Computed values

When In5BSb6 (C222, No. 21) is calculated with PET-MAD-S 1.6 (machine-learned potential) (remark: without LO-TO splitting), the ω_max(Γ) is 460 cm^-1.
We ran MACE-MPA-0 (machine-learned potential) on Fe2PtMn2Ni2 (C2/m, No. 12) (remark: without LO-TO splitting) and found that its ω_max(Γ) is 230 cm^-1.
When C26H17I2NO4 (P-1) is calculated with rVV10 (remark: without LO-TO splitting), the ω_max(Γ) is 3183 cm^-1.
When CsRbRhCl4Br2 (I-4m2, No. 119) is calculated with PET-OMat-S (machine-learned potential) (remark: without LO-TO splitting), the ω_max(Γ) is 298 cm^-1.